PET-OMAD-S (machine-learned potential) run on PtInSn [F-43m] finished: G_VRH = 24.78 GPa, polycrystalline Young's modulus (Hill) = 68.52 GPa, highest phonon frequency at q = 0 for the cell used in the calculation = 166.1 cm⁻¹, mixing energy relative to PtSn2 and PtIn2 in the Fm-3m structure = -31.33 meV atom⁻¹, Poisson's ratio (Hill) = 0.382, isotropic aggregate VP = 3.458 km/s
GFN1-xTB (tight binding) run on Al2GaBAs4 [Pmm2] finished: G_VRH = 36.32 GPa, polycrystalline Young's modulus (Hill) = 94.04 GPa, highest phonon frequency at q = 0 for the cell used in the calculation = 547.4 cm⁻¹, Poisson's ratio (Hill) = 0.295, HV (empirical estimate) = 5.484 GPa, isotropic aggregate VP = 5.230 km/s
rVV10 run on Ag2TeF6 [R-3] finished: G_VRH = 7.54 GPa, polycrystalline Young's modulus (Hill) = 20.89 GPa, c11 = 71.40 GPa, c12 = 48.43 GPa, c13 = 21.63 GPa
MACE-MPA-0 (machine-learned potential) run on WAuNi2 [I-4m2] finished: G_VRH = 73.47 GPa, polycrystalline Young's modulus (Hill) = 199.8 GPa, c11 = 267.8 GPa, c12 = 214.4 GPa, c13 = 203.9 GPa, c33 = 375.4 GPa
rVV10 run on ordered InSe0.75S0.25 [Pm] finished: G_VRH = 13.09 GPa, polycrystalline Young's modulus (Hill) = 34.04 GPa, highest phonon frequency at q = 0 for the cell used in the calculation = 254.7 cm⁻¹, mixing energy relative to InS and InSe in the R-3m structure = 3.165 meV atom⁻¹, Poisson's ratio (Hill) = 0.300
PBEsol run on In4Ga3As7 [R3m] finished: G_VRH = 30.65 GPa, polycrystalline Young's modulus (Hill) = 78.50 GPa, c11 = 104.1 GPa, c12 = 38.66 GPa, c13 = 33.45 GPa, c33 = 117.9 GPa
EAM (force field) run on FeNi2Ag [R-3m] finished: G_VRH = 35.01 GPa, polycrystalline Young's modulus (Hill) = 96.09 GPa, c11 = 180.7 GPa, c12 = 99.04 GPa, c13 = 83.97 GPa, c33 = 237.1 GPa
PBEsol run on Cs2Mg2Au2Se3S [Cm] finished: G_VRH = 9.74 GPa, polycrystalline Young's modulus (Hill) = 25.49 GPa, highest phonon frequency at q = 0 for the cell used in the calculation = 348.0 cm⁻¹, mixing energy relative to CsMgAuS2 and CsMgAuSe2 in the Cmme structure = 1.373 meV atom⁻¹, Poisson's ratio (Hill) = 0.308, isotropic aggregate VP = 2.472 km/s